Computed values

- Co3Ta on amorphous ZrO2: r2SCAN (remark: a learned potential made the glass; this method failed a lab check: effective work function on HfO₂) effective work function of the metal on the dielectric 4.106 eV
- crystalline TiVN2 deposited on amorphous HfSiO4, with 4.5 interfacial O atoms per nm²: r2SCAN (remark: a learned potential made the glass; this method failed its lab check) effective work function of the metal on the dielectric 5.780 eV
- crystalline PdV deposited on amorphous ZrO2, with 2 interfacial O atoms per nm²: r2SCAN (remark: a learned potential made the glass; this method failed its lab check) effective work function of the metal on the dielectric 4.195 eV
- crystalline Ru3Ti on amorphous ZrO2 with 7 O/nm² between them: r2SCAN (remark: a learned potential made the glass; this method failed its lab check) effective work function of the metal on the dielectric 4.666 eV
- largely disordered TiZn deposited on amorphous HfO2, with 4.5 interfacial O atoms per nm²: r2SCAN (remark: a learned potential made the glass; this method failed its lab check) effective work function of the metal on the dielectric 3.836 eV
- crystalline Ni3Ta on amorphous ZrO2: r2SCAN (remark: a learned potential made the glass; this method failed its lab check) effective work function of the metal on the dielectric 3.997 eV
- Re3Ti on amorphous Al2O3: r2SCAN (remark: a learned potential made the glass; this method failed a lab check: effective work function on HfO₂) effective work function of the metal on the dielectric 3.910 eV
- Ni3Mo on amorphous SiO2: r2SCAN (remark: a learned potential made the glass) effective work function of the metal on the dielectric 4.382 eV, work function of the metal surface exposed by separating the interface 4.490 eV, unrelaxed work of separation 0.749 J m⁻²
- CuPb on amorphous Al2O3: r2SCAN (remark: a learned potential made the glass; this method failed a lab check: effective work function on HfO₂) effective work function of the metal on the dielectric 4.199 eV
- Zr3Ir deposited on amorphous Al2O3: r2SCAN (remark: a learned potential made the glass; this method failed a lab check: effective work function on HfO₂) effective work function of the metal on the dielectric 3.600 eV
- crystalline Mo3Pd deposited on amorphous Al2O3, with 7 interfacial O atoms per nm²: r2SCAN (remark: a learned potential made the glass; this method failed its lab check) effective work function of the metal on the dielectric 5.135 eV
- crystalline Ni3Pt deposited on amorphous ZrO2: r2SCAN (remark: a learned potential made the glass; this method failed its lab check) effective work function of the metal on the dielectric 4.530 eV
- Mo3Ir deposited on amorphous HfSiO4: r2SCAN (remark: a learned potential made the glass; this method failed a lab check: effective work function on HfO₂) effective work function of the metal on the dielectric 4.299 eV
- crystalline Hf3AlC4 deposited on amorphous ZrO2, with 4.5 interfacial O atoms per nm²: r2SCAN (remark: a learned potential made the glass; this method failed its lab check) effective work function of the metal on the dielectric 3.487 eV
- CuSi3 deposited on amorphous ZrO2: r2SCAN (remark: a learned potential made the glass; this method failed a lab check: effective work function on HfO₂) effective work function of the metal on the dielectric 3.835 eV
- crystalline NiPt deposited on amorphous Al2O3: r2SCAN (remark: a learned potential made the glass; this method failed its lab check) effective work function of the metal on the dielectric 5.275 eV
- crystalline VN deposited on amorphous Al2O3, with 4.5 interfacial O atoms per nm²: r2SCAN (remark: a learned potential made the glass; this method failed its lab check) effective work function of the metal on the dielectric 5.719 eV
- Mo deposited on amorphous Al2O3: r2SCAN (remark: a learned potential made the glass; this method failed a lab check: effective work function on HfO₂) effective work function of the metal on the dielectric 3.969 eV
- crystalline W3VC4 on amorphous Al2O3 with 2 O/nm² between them: r2SCAN (remark: a learned potential made the glass; this method failed its lab check) effective work function of the metal on the dielectric 4.870 eV
- crystalline Mo3W deposited on amorphous Al2O3, with 7 interfacial O atoms per nm²: r2SCAN (remark: a learned potential made the glass; this method failed its lab check) effective work function of the metal on the dielectric 5.067 eV
- NiRe on amorphous SiO2: r2SCAN (remark: a learned potential made the glass) effective work function of the metal on the dielectric 4.218 eV, work function of the metal surface exposed by separating the interface 4.494 eV, unrelaxed work of separation 0.735 J m⁻²
- crystalline HfWC2 deposited on amorphous HfO2: r2SCAN (remark: a learned potential made the glass; this method failed its lab check) effective work function of the metal on the dielectric 3.966 eV
- Be3Al deposited on amorphous ZrO2: r2SCAN (remark: a learned potential made the glass; this method failed a lab check: effective work function on HfO₂) effective work function of the metal on the dielectric 3.641 eV
- MoW deposited on amorphous SiO2: r2SCAN (remark: a learned potential made the glass) effective work function of the metal on the dielectric 4.078 eV, work function of the metal surface exposed by separating the interface 4.043 eV, unrelaxed work of separation 1.965 J m⁻²
- Nb3W deposited on amorphous SiO2: r2SCAN (remark: a learned potential made the glass) effective work function of the metal on the dielectric 3.915 eV, work function of the metal surface exposed by separating the interface 3.815 eV
- crystalline Ti3MoC4 on amorphous ZrO2: r2SCAN (remark: a learned potential made the glass; this method failed its lab check) effective work function of the metal on the dielectric 4.433 eV
- crystalline HfV deposited on amorphous HfO2, with 7 interfacial O atoms per nm²: r2SCAN (remark: a learned potential made the glass; this method failed its lab check) effective work function of the metal on the dielectric 3.514 eV
- crystalline MoC deposited on amorphous Al2O3, with 2 interfacial O atoms per nm²: r2SCAN (remark: a learned potential made the glass; this method failed its lab check) effective work function of the metal on the dielectric 4.241 eV
- Mg3In deposited on amorphous Al2O3: r2SCAN (remark: a learned potential made the glass; this method failed a lab check: effective work function on HfO₂) effective work function of the metal on the dielectric 3.509 eV
- crystalline Hf3Ta deposited on amorphous ZrO2, with 7 interfacial O atoms per nm²: r2SCAN (remark: a learned potential made the glass; this method failed its lab check) effective work function of the metal on the dielectric 3.604 eV
- CdSr deposited on amorphous Al2O3: r2SCAN (remark: a learned potential made the glass; this method failed a lab check: effective work function on HfO₂) effective work function of the metal on the dielectric 3.261 eV
- Mo3Zn deposited on amorphous SiO2: r2SCAN (remark: a learned potential made the glass) effective work function of the metal on the dielectric 3.914 eV, work function of the metal surface exposed by separating the interface 4.104 eV, unrelaxed work of separation 0.744 J m⁻²